First-principles data

Calculations on Fe5Zn4Si (space group No. 123) with BEEF-vdW (remark: doubtful: it includes the strain energy of another functional's geometry) yield an E_f of -0.01 eV/atom.
With DFT-PBEsol, we obtain for Zr8C4S (space group No. 115) an E_f of -0.79 eV/atom.
Calculations on Ta3Mn2Ag (space group P4/mmm) with RPA@r2SCAN (remark: doubtful: it includes the strain energy of another functional's geometry) yield an E_f of 0.03 eV/atom.
Calculations on HgMoF6 (space group R-3m) with DFT (LDA) (remark: doubtful: it includes the strain energy of another functional's geometry) yield an E_f of -2.31 eV/atom.
Calculations on PdTeI2 (space group No. 11) with TPSS (remark: doubtful: it includes the strain energy of another functional's geometry) yield an E_f of -0.27 eV/atom.
With SCAN+rVV10, we obtain for Na2PbHfSe4 (space group P2/m) an E_f of -1.20 eV/atom.
With DFT-r2SCAN, we obtain for Au2InSb (space group No. 123) an E_f of -0.14 eV/atom.
With MS-PBEl, we obtain for La2PdCuSb2O2 (space group No. 115) (remark: doubtful: it includes the strain energy of another functional's geometry) an E_f of -1.78 eV/atom.
With DFT-PBEsol, we obtain for AgAlSnSe4 (space group No. 82) an E_f of -0.46 eV/atom.
Calculations on TaNiGe (space group No. 62) with DFT-r2SCAN yield an E_f of -0.45 eV/atom.
Calculations on YbFeIn5 (space group No. 123) with DFT-r2SCAN (remark: not the ground state; doubtful) yield an E_f of -0.24 eV/atom.
With DFT-HSE06, we obtain for Hg8Ge (space group I4/mmm) an E_f of 0.13 eV/atom.
With MACE-MPA-0 (machine-learned potential), we obtain for InGaB2N4 (space group No. 156) an E_f of -0.20 eV/atom.
Calculations on RbVP2O8 (space group No. 12) with DFT-r2SCAN yield an E_f of -2.47 eV/atom.
Calculations on Ti2SC MAX phase with DFT-r2SCAN yield an E_f of -1.46 eV/atom.
With DFT-r2SCAN, we obtain for Ba4PtOI2 (space group No. 10) an E_f of -1.76 eV/atom.
Calculations on PICl6 (space group P-421m) with r2SCAN+rVV10 (remark: doubtful: it includes the strain energy of another functional's geometry) yield an E_f of -0.75 eV/atom.
With vdW-DF2, we obtain for CaHf2Pt3 (space group No. 123) (remark: doubtful: it includes the strain energy of another functional's geometry) an E_f of -1.06 eV/atom.
With DFT-HSE06, we obtain for LaYMn4Si4 (space group No. 65) (remark: doubtful) an E_f of -0.56 eV/atom.
Calculations on Cu2MnZrS4 (space group No. 42) with SevenNet-0+D3(BJ) (machine-learned potential) yield an E_f of -0.76 eV/atom.
Calculations on Ag3SeH (space group No. 221) with DFT-PBEsol yield an E_f of 0.11 eV/atom.
Calculations on NaAgIn2Se4 (space group No. 40) with PET-MAD-S 1.6 (machine-learned potential) yield an E_f of -0.69 eV/atom.
With r2SCAN+rVV10, we obtain for FeRu5Si4 (space group No. 123) (remark: not the ground state) an E_f of -0.56 eV/atom.
With DFT-r2SCAN, we obtain for Ti3Ag3Au (space group No. 63) (Cmcm configuration, 44% heteroatomic pairs) (remark: doubtful: it includes the strain energy of another functional's geometry) an E_f of -0.14 eV/atom.
With DFT-r2SCAN, we obtain for Sc2AsSe (space group Pmmn) an E_f of -1.78 eV/atom.
Calculations on HfW2S8 (space group No. 164) with MS0 (remark: doubtful: it includes the strain energy of another functional's geometry) yield an E_f of -0.44 eV/atom.
Calculations on YAgSn2S4 (space group No. 10) with DFT-r2SCAN yield an E_f of -0.92 eV/atom.
Calculations on Ti2Ag5 (space group No. 139) with MS-B86bl yield an E_f of -0.05 eV/atom.
With DFT-PBEsol, we obtain for GdZn5 (space group No. 191) an E_f of -0.31 eV/atom.
Calculations on Li3CuCl6 (space group No. 146) with DFT-PBEsol yield an E_f of -1.23 eV/atom.
With LAK, we obtain for La2GaAl2Ge (space group No. 187) (remark: doubtful: it includes the strain energy of another functional's geometry) an E_f of -0.72 eV/atom.
With PET-OMat-S (machine-learned potential), we obtain for La4TiPS2 (space group P2/m) an E_f of -1.16 eV/atom.